Relaxed structures from a DFT study of interstitial Pt in HfZrO4 (P21)

They can include metastable forms and reference structures, such as a clean host or a free molecule. Learned potentials proposed many of the starting structures, and made any amorphous part.

A periodic cell (Hf16O64PtZr16), relaxed in r2SCAN with forces of up to 0.13 eV/Å left:
97
Lattice="-0.0046 0 10.5321 10.0993 0 5.2652 -0.0023 10.1551 5.266" pbc="T T T"
O 2.031 0.737 2.004
Zr 1.201 2.591 2.497
Zr 3.873 0.068 2.946
O 2.999 3.106 3.274
O 0.196 1.316 3.902
O 5.304 1.283 3.916
O 0.199 6.395 3.862
O 0.241 3.879 4.067
O 2.948 5.487 4.496
O 2.885 0.732 4.631
O 7.943 0.74 4.589
Hf 3.914 2.574 5.11
Hf 6.259 0.015 5.449
Hf 1.17 0.026 5.452
Hf 1.209 5.187 5.497
O 1.965 7.36 5.824
O 2.202 3.23 5.943
O 7.24 3.284 5.971
O 4.851 6.346 6.448
O 4.868 1.276 6.487
O 9.8 1.361 6.517
O 4.886 3.81 6.659
O 2.168 0.672 7.211
O 7.201 0.69 7.226
O 7.221 5.79 7.18
O 2.042 5.492 7.387
Zr 6.257 2.538 7.745
Zr 1.233 2.602 7.711
Zr 1.206 7.549 7.735
Zr 6.282 7.608 7.752
Zr 8.946 0.017 8.095
Zr 3.89 5.073 8.071
Zr 8.952 5.107 8.062
O 2.909 8.312 8.545
O 2.966 3.221 8.612
O 7.978 3.266 8.601
O 7.969 8.347 8.611
O 5.189 1.271 9.141
O 0.127 1.354 9.129
O 5.258 6.364 9.117
O 0.205 6.373 9.158
O 0.228 3.845 9.32
O 5.295 3.832 9.31
O 0.213 8.928 9.333
O 5.249 8.903 9.37
O 2.621 0.901 9.733
O 7.92 0.763 9.821
O 7.926 5.858 9.812
O 2.898 5.813 9.855
Hf 3.935 2.621 10.356
Hf 8.982 2.594 10.367
Hf 3.891 7.617 10.36
Hf 8.977 7.637 10.36
Hf 0.922 0.167 10.678
Hf 1.191 5.102 10.695
Hf 6.276 5.107 10.69
O 2.24 3.316 11.242
O 7.285 3.297 11.22
O 2.191 8.35 11.184
O 7.3 8.368 11.232
O 9.922 1.306 11.75
O 4.885 6.365 11.7
O 4.949 1.372 11.775
O 9.783 6.356 11.801
O 4.912 3.831 11.874
O 9.935 3.834 11.911
O 4.882 8.89 11.905
O 10.021 8.93 11.904
O 7.239 0.723 12.444
O 7.194 5.737 12.465
O 2.149 5.779 12.456
Zr 6.263 2.571 12.992
Zr 1.177 7.64 12.962
Zr 6.276 7.62 12.981
Zr 3.879 5.016 13.232
Zr 8.913 0.047 13.307
Zr 8.934 5.103 13.326
Zr 3.908 10.108 13.292
O 2.962 8.194 13.747
O 8.043 8.29 13.83
O 7.979 3.251 13.866
O 5.233 6.281 14.331
O 5.457 8.818 14.485
O 5.296 3.797 14.567
O 0.227 8.95 14.583
O 7.912 5.821 15.1
Hf 3.795 7.343 15.47
Hf 8.908 2.623 15.612
Hf 8.953 7.639 15.614
Hf 6.282 10.139 15.943
Hf 6.234 5.076 15.952
Pt 3.51 9.749 16.172
O 7.281 8.362 16.498
O 9.916 6.381 17.001
O 9.931 3.856 17.174
O 9.918 8.918 17.188
O 4.947 8.929 17.328

A periodic cell (Hf16O64PtZr16, charge -2), relaxed in r2SCAN with forces of up to 0.44 eV/Å left:
97
Lattice="-0.0046 0 10.5321 10.0993 0 5.2652 -0.0023 10.1551 5.266" pbc="T T T"
Zr 1.153 2.702 2.401
O 2.845 3.298 3.34
O 0.192 1.341 3.831
O 5.156 1.253 3.802
O 0.097 6.398 3.808
O 0.167 3.882 4.039
O 2.799 0.699 4.462
O 7.86 0.767 4.537
O 2.963 5.635 4.568
Hf 3.847 2.525 5.026
Pt 1.851 7.844 5.178
Hf 1.099 0.033 5.365
Hf 6.158 0.007 5.351
Hf 1.182 5.103 5.472
O 2.154 3.203 5.921
O 7.213 3.23 5.957
O 4.81 1.259 6.409
O 9.872 1.371 6.512
O 4.88 6.278 6.476
O 4.834 3.766 6.669
O 2.099 0.672 7.124
O 7.149 0.647 7.159
O 7.181 5.779 7.168
O 2.046 5.543 7.288
O 1.627 9.651 7.493
Zr 6.18 2.499 7.749
Zr 1.161 2.574 7.698
Zr 1.149 7.641 7.691
Zr 6.178 7.631 7.739
Zr 3.628 10.073 7.927
Zr 8.927 0.018 8.018
Zr 3.83 5.024 8.105
Zr 8.865 5.119 8.053
O 3.038 8.01 8.479
O 2.874 3.14 8.618
O 7.909 3.242 8.572
O 7.895 8.324 8.552
O 5.164 1.24 9.085
O 0.145 1.35 9.132
O 5.242 6.312 9.13
O 0.119 6.4 9.116
O 5.194 8.902 9.237
O 5.188 3.766 9.346
O 0.158 3.868 9.283
O 0.043 8.927 9.345
O 2.789 0.614 9.728
O 7.887 0.764 9.78
O 2.842 5.787 9.844
O 7.847 5.778 9.814
Hf 8.919 2.58 10.321
Hf 3.858 7.591 10.309
Hf 8.87 7.627 10.317
Hf 3.696 2.411 10.466
Hf 6.234 0.008 10.633
Hf 1.1 5.187 10.648
Hf 6.174 5.022 10.68
Hf 1.14 0.11 10.831
O 2.12 8.344 11.092
O 7.113 8.29 11.106
O 7.23 3.249 11.207
O 2.132 3.528 11.165
O 4.958 1.231 11.645
O 9.858 1.299 11.706
O 4.804 6.316 11.701
O 9.767 6.317 11.75
O 4.808 8.889 11.825
O 9.611 8.918 11.782
O 9.881 3.81 11.889
O 2.551 1.405 12.037
O 4.823 3.749 11.953
O 7.204 0.652 12.415
O 7.147 5.749 12.427
O 2.083 5.834 12.46
Zr 6.221 7.63 12.879
Zr 1.136 7.672 12.908
Zr 6.19 2.483 12.974
Zr 8.917 0.049 13.31
Zr 3.819 5.074 13.283
Zr 8.88 5.103 13.288
Zr 3.828 10.148 13.253
O 2.99 8.231 13.68
O 7.909 3.23 13.841
O 7.899 8.274 13.81
O 5.313 6.288 14.337
O 5.32 8.899 14.462
O 0.11 8.979 14.505
O 5.231 3.774 14.58
O 7.892 5.753 15.098
Hf 8.899 2.582 15.573
Hf 4.213 7.52 15.562
Hf 8.849 7.625 15.592
Hf 6.233 4.989 15.962
O 7.149 8.301 16.441
O 9.841 6.42 16.986
O 9.843 3.893 17.139
O 4.81 8.865 17.095
O 9.845 8.931 17.142

A periodic cell (Hf16O64PtZr16, charge -2), relaxed in r2SCAN with forces of up to 0.32 eV/Å left:
97
Lattice="-0.0046 0 10.5321 10.0993 0 5.2652 -0.0023 10.1551 5.266" pbc="T T T"
O 2.085 0.653 1.947
Zr 1.227 2.558 2.505
Zr 3.83 0.026 2.806
O 2.922 3.269 3.354
O 5.134 1.312 3.835
O 0.168 6.308 3.817
O 0.274 1.286 3.961
O 0.169 3.789 4.071
O 8.092 0.364 4.635
O 2.838 0.712 4.587
O 2.848 5.807 4.567
Hf 3.905 2.56 5.112
Hf 1.151 5.04 5.395
Hf 1.193 0.011 5.51
Hf 6.237 0.013 5.466
O 6.777 1.98 5.675
O 2.17 3.23 5.959
O 2.204 8.354 5.952
O 7.647 3.946 6.292
O 9.883 1.256 6.515
O 4.808 6.433 6.495
O 4.598 1.301 6.575
O 4.862 3.906 6.589
O 2.149 5.739 7.169
O 7.153 6.027 7.222
O 2.066 0.651 7.272
Zr 6.247 2.655 7.562
Zr 1.229 7.539 7.704
Zr 1.152 2.553 7.786
Zr 6.197 7.738 7.758
Zr 8.78 4.972 7.925
Pt 6.912 0.221 8.003
Zr 3.854 0.022 8.075
Zr 3.878 5.13 8.092
O 7.989 8.262 8.541
O 2.883 3.278 8.605
O 2.917 8.269 8.576
O 7.918 3.148 8.663
O 0.202 6.315 9.114
O 5.233 6.409 9.15
O 0.16 1.285 9.184
O 5.193 1.36 9.191
O 5.231 3.895 9.311
O 5.215 8.95 9.316
O 0.147 3.798 9.358
O 0.307 8.837 9.351
O 7.92 5.714 9.793
O 2.847 5.803 9.829
O 2.833 0.753 9.851
O 8.002 0.686 10.012
Hf 8.928 7.557 10.281
Hf 8.922 2.537 10.401
Hf 3.905 2.584 10.351
Hf 3.877 7.64 10.371
Hf 1.149 0.01 10.657
Hf 1.164 5.023 10.698
Hf 6.235 5.102 10.705
Hf 6.202 0.044 10.768
O 7.17 8.124 11.101
O 2.224 3.242 11.239
O 2.173 8.327 11.222
O 7.226 3.25 11.266
O 9.899 6.31 11.701
O 4.852 6.353 11.741
O 4.808 1.317 11.768
O 9.885 1.28 11.799
O 4.855 3.837 11.929
O 9.966 8.818 11.871
O 4.761 8.855 11.873
O 9.902 3.8 11.957
O 2.171 5.76 12.445
O 7.195 5.723 12.467
O 7.143 0.684 12.564
Zr 6.275 7.661 12.927
Zr 6.186 2.575 13.036
Zr 1.165 7.576 12.987
Zr 3.891 5.129 13.338
Zr 9.284 10.055 13.345
Zr 8.913 5.076 13.364
O 8.099 8.167 13.822
O 7.918 3.188 13.944
O 2.871 8.287 13.853
O 5.233 6.422 14.392
O 5.289 3.882 14.604
O 0.241 8.857 14.553
O 5.171 8.938 14.633
O 7.879 5.879 15.062
Hf 3.85 7.646 15.609
Hf 8.914 7.609 15.633
Hf 8.721 2.442 15.723
Hf 6.216 5.238 15.994
O 7.213 8.396 16.451
O 9.889 6.294 16.948
O 9.899 8.857 17.183
O 4.833 8.955 17.19
O 10.043 3.768 17.253
Zr 8.925 10.133 18.6

A periodic cell (Hf16O64PtZr16), relaxed in r2SCAN with forces of up to 0.11 eV/Å left:
97
Lattice="-0.0046 0 10.5321 10.0993 0 5.2652 -0.0023 10.1551 5.266" pbc="T T T"
O 2.021 0.422 2.132
Zr 1.185 2.48 2.478
Zr 3.871 0.005 2.813
O 2.89 3.242 3.29
O 0.185 1.307 3.901
O 5.238 1.295 3.86
O 0.176 6.406 3.913
O 0.195 3.862 4.077
O 2.879 0.744 4.599
O 7.905 0.795 4.553
O 2.86 5.821 4.645
Hf 3.873 2.547 5.107
Hf 1.173 0.034 5.438
Hf 6.258 0.04 5.433
Hf 1.147 5.116 5.463
O 2.173 3.286 5.93
O 7.285 3.304 5.978
O 2.182 8.319 5.951
O 4.867 1.298 6.443
O 9.761 1.289 6.545
O 4.849 6.364 6.489
O 4.864 3.822 6.653
O 2.132 0.717 7.197
O 7.176 0.673 7.208
O 2.146 5.764 7.222
O 7.182 5.779 7.234
Zr 1.155 2.574 7.706
Zr 6.258 2.553 7.725
Zr 1.213 7.694 7.72
Zr 6.236 7.626 7.754
Zr 3.889 5.045 8.032
Zr 8.914 0.034 8.068
Zr 8.926 5.106 8.104
O 2.938 3.134 8.494
O 8.022 3.229 8.577
O 2.946 8.305 8.62
O 7.956 8.356 8.61
O 5.211 1.212 9.071
O 0.173 1.328 9.136
O 0.112 6.443 9.141
O 5.166 6.358 9.141
O 5.437 3.751 9.229
O 0.209 3.884 9.329
O 0.207 8.935 9.329
O 5.275 8.92 9.32
O 2.609 5.976 9.75
O 2.922 0.415 9.767
O 7.891 0.756 9.841
O 7.898 5.858 9.829
Hf 3.768 2.269 10.209
Hf 8.934 2.573 10.357
Hf 3.917 7.707 10.365
Hf 8.961 7.684 10.376
Hf 6.212 0.013 10.695
Hf 6.267 5.07 10.686
Hf 0.907 5.255 10.69
Hf 1.185 0.12 10.772
Pt 3.507 4.672 10.925
O 1.932 2.281 11.094
O 7.264 3.293 11.242
O 7.268 8.393 11.231
O 2.222 8.406 11.251
O 4.824 1.286 11.722
O 9.896 1.315 11.743
O 9.901 6.397 11.761
O 4.939 6.464 11.765
O 9.898 3.854 11.933
O 4.894 8.919 11.884
O 9.915 8.925 11.918
O 4.944 3.874 12.091
O 7.197 0.722 12.454
O 2.005 5.825 12.548
O 7.224 5.813 12.452
Zr 6.261 2.541 13.032
Zr 1.176 7.679 13.037
Zr 6.24 7.653 12.999
Zr 3.857 10.1 13.238
Zr 8.927 0.041 13.336
Zr 8.895 5.138 13.321
Zr 3.841 5.15 13.494
O 2.974 8.192 13.814
O 7.945 3.285 13.889
O 7.957 8.338 13.873
O 5.275 6.368 14.451
O 5.277 8.884 14.576
O 0.216 8.967 14.607
O 5.222 3.832 14.655
O 7.915 5.835 15.129
Hf 8.954 2.572 15.635
Hf 8.889 7.711 15.622
Hf 3.889 7.663 15.65
Hf 6.235 5.102 15.989
O 7.215 8.375 16.511
O 9.775 6.449 17.058
O 10.002 3.862 17.182
O 4.861 8.9 17.199
O 9.911 8.945 17.183

A periodic cell (Hf16O64PtZr16, charge +3, atomic moments summing to 0.9 μB), relaxed in r2SCAN with forces of up to 0.20 eV/Å left:
97
Lattice="-0.0046 0 10.5321 10.0993 0 5.2652 -0.0023 10.1551 5.266" pbc="T T T"
O 2.202 0.797 1.787
Zr 1.109 2.53 2.478
Zr 3.849 0.014 2.705
O 2.819 3.122 3.408
O 5.164 1.267 3.812
O 0.167 1.244 3.857
O 0.219 6.342 3.858
O 0.167 3.802 4.077
O 2.808 0.579 4.468
O 4.998 3.766 4.558
O 2.743 5.948 4.699
Hf 3.683 2.285 5.188
Hf 1.085 5.101 5.492
O 7.302 3.237 6.02
O 2.218 3.384 6.003
O 2.207 8.396 5.98
O 4.933 1.264 6.427
O 9.87 1.264 6.472
O 4.826 6.345 6.465
O 2.276 0.861 6.995
O 7.266 0.638 7.101
O 5.145 3.865 7.127
O 7.264 5.887 7.202
O 2.103 5.777 7.25
Zr 1.149 2.552 7.699
Zr 1.188 7.609 7.724
Zr 6.218 7.636 7.72
Zr 6.399 2.39 7.754
Zr 3.854 5.075 8.035
Zr 8.926 5.128 8.084
O 2.841 3.209 8.595
O 2.908 8.301 8.563
O 7.935 8.358 8.606
O 7.834 3.416 8.73
O 0.179 1.252 9.101
O 5.138 1.3 9.061
O 0.151 6.341 9.15
O 5.173 6.357 9.069
O 0.132 3.789 9.311
O 0.177 8.859 9.319
O 5.274 8.921 9.252
O 2.76 0.55 9.672
O 7.799 0.869 9.694
O 7.952 5.895 9.827
O 4.904 3.923 9.852
O 2.693 5.868 9.854
Hf 3.652 2.228 10.256
Hf 3.93 7.747 10.293
Hf 8.918 2.547 10.37
Hf 8.93 7.658 10.354
Hf 6.253 10.147 10.637
Hf 6.223 0.025 10.653
Hf 0.93 5.061 10.67
Hf 1.126 10.095 10.686
Hf 6.431 5.096 10.758
O 2.058 3.197 11.16
Pt 3.68 4.806 11.206
O 7.266 8.378 11.221
O 7.272 3.3 11.289
O 2.23 8.361 11.253
O 5.015 6.491 11.588
O 4.861 1.338 11.673
O 9.896 1.251 11.708
O 9.875 6.374 11.748
O 9.877 3.808 11.943
O 4.879 8.911 11.853
O 9.922 8.888 11.908
O 7.231 0.725 12.374
O 5.063 4.007 12.433
O 2.254 5.609 12.458
O 7.254 5.86 12.471
Zr 1.212 7.623 13.016
Zr 6.224 7.637 13.003
Zr 6.293 2.447 13.052
Zr 3.868 10.113 13.209
Zr 8.931 10.108 13.323
Zr 8.886 5.105 13.354
O 2.946 8.262 13.821
O 7.85 3.329 13.941
Zr 3.82 4.948 13.866
O 7.939 8.316 13.884
O 5.264 6.328 14.46
O 5.263 8.92 14.536
O 0.211 8.875 14.553
O 7.858 0.797 14.991
O 7.917 5.795 15.157
Hf 8.9 2.508 15.608
Hf 8.879 7.604 15.64
Hf 3.896 7.679 15.644
Hf 1.099 10.119 15.968
Hf 6.257 5.035 16.109
O 7.256 8.431 16.485
O 9.928 6.37 17.039
O 4.865 8.919 17.139
O 9.855 3.818 17.207
O 9.951 8.873 17.197
Zr 8.921 10.137 18.555

A periodic cell (Hf32O128PtZr32, charge +4), relaxed in r2SCAN:
193
Lattice="10.1016 -10.1551 -0.0009 -10.1016 -10.1551 0.0009 -10.097 0 -10.5312" pbc="T T T"
Hf -9.203 -15.201 -10.413
Hf -19.097 -10.197 -10.354
Hf -8.895 -10.16 -10.363
Hf -13.951 -10.139 -10.373
Hf -3.857 -10.129 -10.352
Hf -8.912 -5.079 -10.36
Hf -13.977 -15.215 -10.344
Hf -13.658 -5.213 -10.328
O -7.827 -16.884 -9.905
Pt -6.402 -15.447 -9.897
O -7.874 -11.957 -9.816
O -12.94 -11.9 -9.831
O -2.815 -11.91 -9.809
O -7.905 -6.881 -9.821
O -2.839 -6.865 -9.807
O -7.886 -1.769 -9.818
O -12.873 -6.927 -9.701
O -5.12 -13.947 -9.611
O -15.275 -8.799 -9.363
O -10.287 -13.923 -9.284
O -10.291 -8.895 -9.342
O -5.243 -8.887 -9.328
O -0.179 -8.873 -9.305
O -10.281 -3.798 -9.339
O -5.236 -3.774 -9.327
O -15.325 -11.374 -9.15
O -5.219 -11.449 -9.159
O -10.258 -16.492 -9.118
O -10.259 -11.414 -9.125
O -0.159 -11.411 -9.127
O -10.273 -6.35 -9.105
O -5.219 -6.333 -9.094
O -7.802 -19.393 -8.804
O -5.04 -16.308 -8.716
O -7.767 -14.623 -8.644
O -12.976 -14.493 -8.605
O -2.821 -14.484 -8.627
O -12.971 -9.455 -8.618
O -7.942 -9.459 -8.613
O -2.873 -9.418 -8.622
O -7.941 -4.374 -8.606
Zr -13.979 -12.669 -8.058
Zr -3.816 -12.688 -8.076
Zr -8.894 -7.613 -8.054
Zr -3.868 -7.599 -8.05
Zr -8.896 -2.554 -8.064
Zr -8.958 -17.77 -8.015
Zr -8.906 -12.628 -8.044
Zr -13.904 -7.691 -7.93
Zr -6.223 -10.152 -7.756
Zr -11.315 -15.213 -7.693
Zr -11.266 -10.152 -7.735
Zr -1.191 -10.15 -7.739
Zr -16.339 -10.149 -7.745
Zr -11.23 -5.064 -7.702
Zr -6.23 -5.067 -7.724
Zr -6.25 -15.326 -7.256
O -12.244 -11.976 -7.187
O -7.19 -12 -7.175
O -2.173 -11.97 -7.182
O -7.2 -6.91 -7.179
O -2.159 -6.887 -7.165
O -7.212 -1.79 -7.2
O -7.251 -17.107 -7.092
O -12.28 -6.84 -7.115
O -9.876 -13.972 -6.684
O -15.011 -8.915 -6.661
O -9.931 -8.884 -6.67
O -4.855 -8.904 -6.701
O 0.21 -8.892 -6.692
O -9.909 -3.803 -6.66
O -4.852 -3.815 -6.693
O -4.829 -13.977 -6.627
O -14.946 -11.427 -6.484
O -9.877 -11.425 -6.487
O -4.835 -11.435 -6.504
O 0.185 -11.423 -6.47
O -9.906 -16.506 -6.44
O -4.866 -6.361 -6.403
O -9.886 -6.345 -6.449
O -4.913 -16.572 -6.203
O 2.82 -9.451 -6.01
O -7.25 -9.405 -6.002
O -2.174 -9.403 -5.993
O -12.347 -9.348 -6.008
O -7.27 -4.297 -5.985
O -2.18 -4.327 -5.957
O -2.189 -14.481 -5.95
O -7.319 -14.403 -5.834
Hf -11.266 -12.68 -5.444
Hf -1.168 -12.7 -5.428
Hf -6.19 -12.646 -5.4
Hf -6.23 -7.653 -5.441
Hf -11.264 -7.603 -5.417
Hf -1.15 -7.631 -5.436
Hf -6.214 -2.536 -5.45
Hf -6.282 -17.879 -5.302
Hf -3.841 -10.185 -5.169
Hf -13.953 -10.183 -5.094
Hf 1.173 -10.181 -5.097
Hf -8.922 -10.149 -5.112
Hf -8.919 -5.061 -5.102
Hf -3.852 -5.092 -5.095
Hf -8.993 -15.234 -5.028
Hf -3.823 -15.239 -5.013
O -2.83 -11.962 -4.563
O 2.204 -11.947 -4.56
O -2.829 -1.785 -4.58
O -2.799 -16.993 -4.491
O -7.846 -11.887 -4.535
O -2.789 -6.887 -4.539
O -7.823 -6.791 -4.534
O 2.185 -6.843 -4.53
O -5.253 -3.865 -4.159
O -0.193 -13.957 -4.059
O -10.288 -8.884 -4.078
O -5.197 -8.929 -4.134
O -0.176 -8.892 -4.067
O -0.214 -3.793 -4.057
O -5.248 -13.967 -4.043
O 4.894 -8.926 -4.049
O -0.154 -16.494 -3.861
O 4.865 -11.456 -3.87
O -10.258 -11.421 -3.888
O -5.187 -11.442 -3.909
O -0.171 -11.424 -3.861
O -0.212 -6.351 -3.822
O -5.232 -16.531 -3.737
O -5.123 -6.397 -3.729
O -2.869 -19.6 -3.358
O -2.835 -9.469 -3.405
O -7.915 -9.397 -3.408
O 2.221 -9.374 -3.4
O -2.882 -4.342 -3.361
O -7.979 -14.549 -3.299
O -2.894 -14.502 -3.299
O 2.158 -14.484 -3.33
Zr -3.747 -7.734 -2.862
Zr -3.86 -17.765 -2.755
Zr -8.901 -12.699 -2.794
Zr -3.863 -12.677 -2.779
Zr 1.174 -12.668 -2.814
Zr -8.932 -7.624 -2.825
Zr 1.199 -7.598 -2.78
Zr -3.863 -2.553 -2.817
Zr -6.241 -10.215 -2.601
Zr -6.263 -5.12 -2.593
Zr -1.206 -15.238 -2.487
Zr -11.284 -10.162 -2.497
Zr -1.138 -10.171 -2.47
Zr 3.888 -10.123 -2.486
Zr -1.181 -5.029 -2.469
Zr -6.231 -15.21 -2.431
O -7.154 -12.058 -1.974
O -2.169 -17.048 -1.891
O -2.155 -11.965 -1.907
O 2.858 -11.918 -1.923
O -7.233 -6.978 -1.933
O 2.869 -6.887 -1.878
O -2.154 -1.811 -1.93
O -2.415 -6.676 -1.72
O -5.071 -3.751 -1.597
O -4.951 -8.821 -1.481
O 0.15 -13.955 -1.408
O -4.846 -13.939 -1.378
O -9.906 -8.892 -1.398
O 0.179 -8.886 -1.406
O 5.233 -8.868 -1.391
O 0.187 -3.804 -1.4
O 0.148 -16.516 -1.196
O -9.887 -11.431 -1.219
O -4.839 -11.372 -1.232
O 0.189 -11.42 -1.193
O 5.287 -11.377 -1.23
O 0.132 -6.347 -1.197
O -4.861 -16.485 -1.146
O -7.31 -9.626 -0.83
O -2.258 -9.316 -0.786
O -2.172 -14.492 -0.671
O 2.668 -14.444 -0.71
O 2.862 -9.419 -0.712
O 7.909 -9.413 -0.712
O -5.203 -6.193 -0.725
O 2.858 -4.32 -0.667
O -2.194 -4.209 -0.741
Hf 3.916 -12.542 -0.265
Hf -1.225 -17.807 -0.169
Hf -6.213 -12.671 -0.174
Hf -1.203 -12.667 -0.164
Hf -6.406 -7.989 -0.249
Hf 3.88 -7.604 -0.153
Hf -1.151 -2.499 -0.173
Hf -1.126 -7.637 -0.149

A periodic cell (Hf32O128PtZr32, charge +2), relaxed in r2SCAN:
193
Lattice="10.1016 -10.1551 -0.0009 -10.1016 -10.1551 0.0009 -10.097 0 -10.5312" pbc="T T T"
Hf -13.987 -15.233 -10.352
Hf -19.051 -10.17 -10.358
Hf -13.965 -10.179 -10.377
Hf -8.919 -10.164 -10.351
Hf -3.861 -10.146 -10.353
Hf -13.817 -5.183 -10.402
Hf -8.924 -5.078 -10.354
Hf -9.174 -15.175 -10.345
O -7.806 -16.976 -9.932
Pt -6.425 -15.49 -9.942
O -12.97 -11.954 -9.825
O -7.889 -11.956 -9.807
O -2.833 -11.94 -9.827
O -12.906 -6.914 -9.812
O -7.903 -6.884 -9.825
O -2.847 -6.881 -9.826
O -7.897 -1.785 -9.83
O -5.204 -13.952 -9.524
O -15.315 -8.828 -9.381
O -10.403 -13.929 -9.292
O -10.291 -8.889 -9.328
O -5.24 -8.896 -9.327
O -0.183 -8.872 -9.326
O -10.296 -3.797 -9.33
O -5.251 -3.796 -9.325
O -10.275 -16.504 -9.126
O -15.338 -11.4 -9.131
O -10.284 -11.421 -9.134
O -5.222 -11.449 -9.144
O -0.174 -11.413 -9.135
O -5.237 -6.35 -9.121
O -10.283 -6.345 -9.123
O -5.059 -16.374 -8.823
O -7.916 -19.541 -8.654
O -13.022 -14.542 -8.584
O -2.86 -14.502 -8.644
O -12.995 -9.469 -8.609
O -7.939 -9.453 -8.606
O -2.878 -9.443 -8.618
O -7.949 -4.369 -8.601
O -8.101 -14.557 -8.451
Zr -13.982 -12.685 -8.052
Zr -3.823 -12.704 -8.07
Zr -8.913 -7.611 -8.062
Zr -3.873 -7.606 -8.064
Zr -8.914 -2.538 -8.063
Zr -8.946 -17.774 -8.031
Zr -8.921 -12.678 -8.027
Zr -13.92 -7.675 -7.994
Zr -11.321 -15.215 -7.692
Zr -11.272 -10.155 -7.733
Zr -6.23 -10.16 -7.74
Zr -16.343 -10.148 -7.743
Zr -1.183 -10.149 -7.741
Zr -11.266 -5.06 -7.726
Zr -6.238 -5.074 -7.735
Zr -6.328 -15.267 -7.376
O -12.261 -11.985 -7.183
O -7.198 -12.008 -7.168
O -2.164 -11.985 -7.192
O -12.276 -6.877 -7.16
O -7.209 -6.913 -7.189
O -2.153 -6.913 -7.185
O -7.214 -1.818 -7.194
O -7.241 -17.101 -7.127
O -14.993 -8.897 -6.668
O -9.926 -8.881 -6.665
O -4.863 -8.896 -6.688
O 0.197 -8.882 -6.681
O -9.92 -3.803 -6.663
O -4.878 -3.809 -6.677
O -4.869 -13.97 -6.647
O -9.951 -13.948 -6.617
O -9.911 -16.502 -6.454
O -14.958 -11.425 -6.471
O -9.905 -11.415 -6.464
O -4.837 -11.428 -6.481
O 0.185 -11.42 -6.47
O -4.853 -6.353 -6.475
O -9.91 -6.341 -6.461
O -4.925 -16.53 -6.285
O -2.209 -14.486 -5.967
O 2.843 -9.451 -5.969
O -12.325 -9.389 -5.983
O -7.248 -9.428 -5.98
O -2.182 -9.42 -5.982
O -7.26 -4.332 -5.968
O -2.211 -4.331 -5.957
O -7.305 -14.432 -5.823
Hf -6.224 -7.634 -5.454
Hf -11.278 -12.679 -5.433
Hf -1.172 -12.7 -5.428
Hf -6.199 -12.649 -5.4
Hf -11.272 -7.611 -5.425
Hf -1.171 -7.629 -5.436
Hf -6.23 -2.535 -5.445
Hf -6.253 -17.838 -5.343
Hf -13.969 -10.178 -5.092
Hf -3.852 -10.165 -5.122
Hf 1.17 -10.174 -5.092
Hf -8.929 -10.149 -5.101
Hf -8.926 -5.079 -5.102
Hf -3.884 -5.083 -5.118
Hf -9.002 -15.231 -5.041
Hf -3.857 -15.243 -5.05
O -2.845 -11.972 -4.567
O 2.187 -11.966 -4.563
O -7.897 -6.871 -4.578
O -2.838 -6.882 -4.579
O -2.861 -1.807 -4.566
O -2.831 -17.023 -4.533
O -7.874 -11.916 -4.533
O 2.194 -6.857 -4.543
O -5.253 -13.972 -4.052
O -0.194 -13.964 -4.058
O -10.3 -8.881 -4.067
O -5.23 -8.91 -4.107
O -0.184 -8.888 -4.069
O -5.249 -3.825 -4.111
O 4.875 -8.911 -4.05
O -0.234 -3.799 -4.036
O -0.178 -16.499 -3.857
O -10.282 -11.424 -3.874
O -5.206 -11.446 -3.886
O -0.185 -11.428 -3.86
O 4.857 -11.443 -3.865
O -5.222 -6.367 -3.899
O -0.193 -6.35 -3.862
O -5.226 -16.525 -3.779
O -2.863 -9.466 -3.373
O -7.944 -9.432 -3.365
O 2.179 -9.428 -3.362
O -2.886 -19.615 -3.346
O -7.992 -14.551 -3.294
O -2.896 -14.526 -3.323
O 2.164 -14.522 -3.333
O -2.911 -4.4 -3.339
Zr -3.862 -17.772 -2.767
Zr -8.928 -12.699 -2.788
Zr -3.867 -12.703 -2.781
Zr 1.17 -12.684 -2.806
Zr -8.933 -7.616 -2.82
Zr -3.817 -7.637 -2.847
Zr 1.188 -7.608 -2.788
Zr -3.868 -2.556 -2.808
Zr -6.256 -10.231 -2.554
Zr -6.213 -5.112 -2.573
Zr -1.205 -15.233 -2.473
Zr -11.286 -10.158 -2.479
Zr -1.171 -10.147 -2.47
Zr 3.877 -10.13 -2.481
Zr -1.177 -5.072 -2.475
Zr -6.247 -15.237 -2.448
O -7.185 -6.935 -1.993
O -2.156 -17.066 -1.912
O -7.2 -12.036 -1.938
O -2.167 -11.976 -1.92
O 2.878 -11.956 -1.937
O -2.122 -6.923 -1.926
O 2.892 -6.934 -1.906
O -2.156 -1.843 -1.929
O -4.872 -8.985 -1.498
O -4.976 -3.819 -1.492
O -4.872 -13.979 -1.395
O 0.131 -13.95 -1.389
O -9.917 -8.885 -1.403
O 0.198 -8.892 -1.399
O 5.238 -8.886 -1.393
O 0.177 -3.805 -1.388
O -4.725 -6.467 -1.271
O -4.86 -16.509 -1.167
O 0.172 -16.497 -1.188
O -4.861 -11.455 -1.204
O -9.903 -11.422 -1.206
O 0.199 -11.425 -1.203
O 5.275 -11.403 -1.224
O 0.209 -6.341 -1.202
O -7.277 -9.49 -0.773
O -2.211 -14.492 -0.69
O 2.651 -14.396 -0.711
O -2.203 -9.42 -0.709
O 2.867 -9.45 -0.694
O 7.907 -9.421 -0.706
O -2.193 -4.31 -0.733
O 2.851 -4.348 -0.677
Hf -6.191 -7.827 -0.383
Hf -1.204 -17.795 -0.173
Hf -6.228 -12.705 -0.165
Hf -1.21 -12.656 -0.175
Hf 3.885 -12.561 -0.232
Hf -1.132 -7.634 -0.179
Hf 3.875 -7.623 -0.156
Hf -1.16 -2.522 -0.173
